Simulation summary

We ran TASK on a Si vacancy close to the SiO₂/4H-SiC interface, SiO₂ covering both polar faces of the 4H-SiC (0.7 Å into the 4H-SiC from interface 1, the Si face, (0001), of 4H-SiC against SiO2, at a site bonded to 3 C + 1 O) (remark: one site in one model; the defect moves or rebonds away from this site; includes a wider rearrangement of the stack; not converged with the cell's size; the same calculation in HSE06 missed its lab check) and found that its 0/-2 CTL referenced to the 4H-SiC VBM is 1.53 eV.